Fe-Pd-Zn compound FePd₄Zn (P4/mmm), +1.2% shear deformation between [110] and [001] by PET-OMat-S (machine-learned potential) (remark: not the ground state) => strain energy 0.519 meV/atom, shearing stress 0.954 GPa
Ga₂AlAs₃ (gallium aluminum arsenide) (I4̄m2), -1.2% equibiaxial strain in (001) by GFN1-xTB (tight binding) => strain energy 1.747 meV/atom, mean in-plane stress σ∥ (positive = tensile) -1.028 GPa
Ga2AlP3 (Cm), -1% biaxial strain in the (010) plane by GFN1-xTB (tight binding) => strain energy 1.972 meV/atom, mean in-plane stress σ∥ (positive = tensile) -1.446 GPa
AlB₂ (aluminum boride) (P6/mmm), +1.2% shear deformation between [112̄0] and [11̄00] by PET-MAD-S 1.6 (machine-learned potential) => strain energy 0.818 meV/atom, shearing stress 2.587 GPa
CsKCu₂C₄ (cesium potassium copper carbide) (P4/mmm), +1.5% (001) biaxial strain, out-of-plane dimension fixed by DFT (r2SCAN) => strain energy 1.268 meV/atom, mean in-plane stress σ∥ (positive = tensile) 0.575 GPa
rock-salt PbTe, +3.6% shear deformation between [110] and [001] by DFT (PBEsol) => strain energy 1.993 meV/atom, shearing stress 0.532 GPa
delafossite CuYO₂ (R3̄m), +2.4% equibiaxial strain in (101̄0) by DFT (r2SCAN) => strain energy 13.45 meV/atom, mean in-plane stress σ∥ (positive = tensile) 5.875 GPa
BiAgCs₂Br₆ double perovskite, +1% equibiaxial strain in (111) by DFT (PBEsol) => strain energy 0.639 meV/atom, mean in-plane stress σ∥ (positive = tensile) 0.311 GPa